DFT results

r2SCAN run on lithium aluminide [No. 227], rearranged defect that replaces one Al with N finished: distance from the N defect atom to the nearest Al site of the perfect lattice = 1.56 Å